Computed values

RPBE on rescaled r²SCAN geometries gives the Cl-H pair (Cl on Mo's site and interstitial H) in Mo [Im-3m] (108-site supercell, 2.17 Å apart, sharing no host neighbours, H beside 3 Mo) (remark: not checked against measurements) a binding energy E_b (positive values indicate an attractive interaction) of 0.436 eV.
HISS + transition-state theory with a kT/h prefactor predicts that an O dangling bond (backed by one Al) near the interface of amorphous Al2O3 on monolayer MoS2 (0.9 Å into the amorphous Al2O3 from interface 2, total charge 0, reaction: O-H → bare O + H on a nearby anion) (remark: one path at one site in one model; a route with other bond changes is lower; not checked against measurements) has a log₁₀ of the forward reaction rate (s⁻¹) including zero-point energy at 125 °C of -34.1 and a log₁₀ of the forward reaction rate (s⁻¹) including zero-point energy at 400 °C of -14.7.
ωB97M-V//ωB97X-D3(BJ) gives the gas-phase formation of W(OH)4Cl2 and HCl from W(OH)3Cl3 and H2O by protonolysis (remark: this method missed its lab check on activation energies; a lower saddle may exist) an enthalpic barrier at 298 K from infinitely separated reactants along the singlet reaction path of 48.6 kJ mol⁻¹.
r²SCAN+rVV10 gives the etch reaction CaF2(s) + 2 H2(g) → CaH2(g) + 2 HF(g) of solid CaF2 [Fm-3m] an energy change of the overall reaction per etched atom of 9.30 eV.
HSE06 on r²SCAN geometries gives In on Si's site at the Si core of the basal 90° Shockley partial in silicon carbide [P63mc] (4H polytype, Burgers vector 1/3⟨1-100⟩, line along ⟨11-20⟩, glide plane (0001), core structure: glide set, with the double-period reconstruction, one defect per 12.3 Å of line) (remark: the same calculation in r2SCAN missed its lab check in Si) an E_b to the dislocation (E_b > 0 attractive), E_F − E_VBM = 0.6 eV of 2.14 eV and an E_b to the dislocation (E_b > 0 attractive), E_F − E_VBM = 2.91 eV of 1.21 eV.
r²SCAN+rVV10 predicts that a slab model of the tetragonal Hf0.5Zr0.5O2 (100) surface (P42/nmc, free-standing, 8 cation layers) (indexed on a 3.6 × 3.6 × 5.2 Å cell, Hf and Zr in alternate planes, at -3% biaxial strain, bare) (remark: this method missed its lab check; the film left that phase as it relaxed, and what it became depends on the search) has a cation interlayer relaxation Δd_1,2 vs. bulk (counted from the surface inward, top and bottom averaged) of -2.8 %, a cation interlayer relaxation Δd_2,3 vs. bulk (counted from the surface inward, top and bottom averaged) of 6.4 %, a cation interlayer relaxation Δd_3,4 vs. bulk (counted from the surface inward, top and bottom averaged) of 7.1 % and a cation interlayer relaxation Δd_4,5 vs. bulk (counted from the surface inward, top and bottom averaged) of 4.2 %.
HSE06 on r²SCAN geometries predicts that an O atom (bonded to 3 In and 1 Zn at 1.99 to 2.22 Å) in a-InZnO (In:Zn = 1:1) (defect-free, quenched sample 7) (remark: such values missed their lab check; a learned potential made the glass) has a ¹⁷O quadrupole coupling constant (C_Q) of -2.27 MHz.
rev-vdW-DF2 gives interstitial sulfur under the surface of ferromagnetic cobalt(0001) (2.1 S atoms/nm², most stable site 2.15 to 4.3 Å deep) (remark: metastable, as a structure with a displaced host atom lies lower) a largest shift in a host atom's position of 0.68 Å and a lattice distortion energy of the host of 3.04 eV.
r²SCAN molecular dynamics gives the recoil ejection of H from the surface of Ge(100)-(2×1) with one OH and one H on each dimer, all OH on the same side of the dimer row (kick along the outward normal to the H atom, which has 1 H-O bond to the surface and is outermost, 1.28 nm² cell at 0 K, one trajectory after a recoil of 5.664 eV) a restoring force F acting on the recoiling H atom at 1.72 fs of 5.11 eV/Å, a restoring force F acting on the recoiling H atom at 3.96 fs of 4.48 eV/Å, a restoring force F acting on the recoiling H atom at 8.47 fs of 0.85 eV/Å, a restoring force F acting on the recoiling H atom at 14.99 fs of 0.05 eV/Å and a restoring force F acting on the recoiling H atom at 22.67 fs of 0.03 eV/Å.
G0W0@ωB97X-D3(BJ)//ωB97X-D3(BJ) predicts that gaseous Ru(EtCp)Me(CO) (name: carbonyl(ethylcyclopentadienyl)(methyl)ruthenium) (remark: not checked against measurements) has a vertical ionization energy from occupied level 19 (counted from the HOMO, degenerate levels as one) of 20.8 eV, a vertical ionization energy from occupied level 20 (counted from the HOMO, degenerate levels as one) of 22.8 eV, a vertical ionization energy from occupied level 21 (counted from the HOMO, degenerate levels as one) of 24.9 eV, a vertical ionization energy from occupied level 22 (counted from the HOMO, degenerate levels as one) of 27.3 eV and a vertical ionization energy from occupied level 23 (counted from the HOMO, degenerate levels as one) of 33.7 eV.
r²SCAN+rVV10 gives the etch step (*N)2(*NH)SiF + HF(g) → (*N)(*NH)SiF2 + *NH (HF breaking the Si-N back bond (to *N), with a neighbouring group of the surface as the proton's relay) on β-Si3N4(0001) slab capped with 6.0 OH/nm² and 6.0 NH/nm² (1.50 nm² cell) (remark: one edge is a state of the slab's back; the surface is metastable, as it has a lower form) a highest occupied level of the slab relative to the vacuum level before reaction of -6.57 eV and a lowest unoccupied level of the slab relative to the vacuum level before reaction of -1.95 eV.
harmonic transition-state theory on optB88-vdW//rev-vdW-DF2 predicts that the SiH2I2* → SiH2I* + I* elementary reaction on Si-terminated TaSi2 ((10-12) facet) with an I precoverage of 6.5 per nm² (1.53 nm² cell) (remark: the same calculation in rev-vdW-DF2 missed its lab check on clean surfaces' barriers; the barrier may be far too high, as the path may not begin at the reactant's lowest pose; the layer rearranges into a higher form than its reference, and a lower one may exist; the search may have missed a lower arrangement of the layer; any barrier to entering the layer is left out) has a log10 of the reactive uptake coefficient at 300 °C, excluding site blocking by the layer of -21.2.
LAK with a full core hole on r²SCAN geometries gives an O atom (of a hydroxyl; neighbours Zn at 1.96 Å (which has 5 O), Zn at 2.02 Å (4 O), Zn at 2.03 Å (4 O); H at 0.968 Å; 0.97 Å from the defect) at interstitial H (charge +1; as a hydroxyl; nearest metals Zn at 2.5 Å, Zn at 2.6 Å, Zn at 2.6 Å, Zn at 2.7 Å and Zn at 2.9 Å) in a-InZnO (In:Zn = 1:2) (remark: such values missed their lab check; a learned potential made the glass) a ΔE_onset (O K-edge XAS, relative to the same atom without the defect) of 1.55 eV and a ΔE_centroid (O K-edge XAS, relative to the same atom without the defect) of 0.74 eV.
PBEsol on HSE06 geometries gives a Ti-for-Y substitution (Ti_Y) in bixbyite yttrium oxide (charge +2, spin 1/2, on the Y site with 6 O at a mean 2.28 Å, about C1 symmetry, nucleus: O with 1 Ti at 1.90 Å and 3 Y at 2.40 to 2.54 Å, 2.83 Å from the atom with the most spin) a ¹⁷O isotropic hyperfine coupling constant of -5.20 MHz, an axial component of the ¹⁷O hyperfine tensor, (A∥ − A_iso)/2 of -11.2 MHz, a ¹⁷O quadrupolar coupling constant C_Q of -1.36 MHz and a N↑ − N↓ in the atom's Voronoi cell of 0.073 electrons.
RPBE//rev-vdW-DF2 predicts that surface Al(C2H5)3 splitting into Al(C2H5)2 and C2H5, all adsorbed, on Al/Ir-terminated IrAl(110) precovered with 3.9 C2H5 per nm² (1.02 nm² cell) has a transition-state energy relative to the gas-phase reactant of 1.71 eV.
a mean-field microkinetic model on r²SCAN+rVV10//rev-vdW-DF2 (worse than guessing on published processes) gives plasma-free ALD of Cu metal on Cu(111) with [CuI]3 and SiH4 (doses: 10 Pa for 2 s then 100 Pa for 10 s, with 5 s purges) (remark: this model missed its lab check; growth may be false or begin too cold, as the functionals may put it too far downhill; self-limited growth, with solid Cu15Si4 favoured) a net per-cycle Cu growth at 200 °C of 0.24 atoms/nm², a net per-cycle Cu growth at 300 °C of 0.64 atoms/nm² and a net per-cycle Cu growth at 400 °C of 2.1 atoms/nm².
DFT (r2SCAN) gives an O atom (bonded to 4 In at 2.11 to 2.23 Å) in am-In2O3 (defect-free, quenched sample 5) (remark: such values missed their lab check; a learned potential made the glass) a ¹⁷O quadrupole coupling constant (C_Q) of -2.64 MHz and a quadrupole asymmetry parameter η of 0.75.
rev-vdW-DF2 predicts that atomic O adsorbed on stepped Ir(211) (the most weakly bound atom of an adsorbed layer of 15.1 O atoms/nm² (11 per cell), with the others left on the surface, most stable site) has a lowest of the three vibrational frequencies of O (host atoms fixed) of 269 cm⁻¹, an O vib. freq. (fixed host, 2nd highest of 3 modes) of 463 cm⁻¹ and an O local vibrational mode (LVM) frequency, highest of three, host frozen of 540 cm⁻¹.
DFT (r2SCAN) gives interstitial H in BN [F-43m] (charge 0, C3v symmetry, local vibrational mode: the only one, mainly a stretch of N-H) a proportion of the vibrational mode's kinetic energy localised on the hydrogen of the defect of 0.96, a fraction of the mode's kinetic energy on one N atom 1.06 Å from the defect H atom of 0.03 and a tilt of the defect H atom's oscillation direction away from ⟨111⟩ of 0 deg.
DFT-LDA gives polar Pca2₁ ZrO2 with cation-site fractions of 6.25% Sc and 3.12% Mo (stress-free, one quasi-random Zr29Sc2MoO64 cell, uniform polarization reversal through the tetragonal structure) (remark: not checked against measurements) a ferroelectric switching barrier of 33.6 meV per formula unit, an energy difference between the reversed and initial states at fixed dopant positions of -1.1 meV per formula unit and a P_s = ΔP/2 along the c axis of 56.4 μC/cm².
RPBE on rescaled rev-vdW-DF2 geometries predicts that outward diffusive transport of Cl at the mixed Si–Ti termination of Ti5Si3(0001) (2.1 Cl atoms/nm², from its most stable site up to 2.15 Å deep to that on the surface) (remark: not checked against measurements; run without spin, though it may be magnetic) has an overall classical barrier height (ZPE excluded) of 1.48 eV.
r²SCAN+rVV10 predicts that a CuInP2S6-type monolayer of CuGaP2Se6 (relaxed from a polar start, dipole pointing up) (remark: another form is lower than the polar one) has a lattice const. of 6.317 Å.
PBEsol on HSE06 geometries gives Ga on Sn's site next to a vacancy of O in rutile SnO2 [P42/mnm] (charge +2, spin 1/2, about Cs symmetry, nucleus: Sn with 6 O at 2.04 to 2.08 Å, 4.7 Å from the atom with the most spin) a N↑ − N↓ in the atom's Voronoi cell of -0.001 electrons.
r²SCAN ΔSCF on r²SCAN+rVV10 geometries gives a Sb atom (in BrHOSb; bonded to O and Br, and to O of the surface) of the adsorbed product of the step O-SbBr2* + H2O → O-SbBr(OH)* + HBr (earlier: SbBr3 binds at O-H and loses Br as HBr) on α-cristobalite SiO2 (101) with silanol number α_OH = 4.9 nm⁻² (single silanols) (coverage 0.61 per nm²) (remark: its lab check passed, but had no case like this; its calibration, in a metal, may not carry over; the product may have lower forms; less sure, as electrons probably drifted into a level that the hole pulls down) a binding energy E_b of the antimony 3d5/2 level with respect to the vacuum level of the surface without adsorbates (calibrated to one measured line) of 537.05 eV.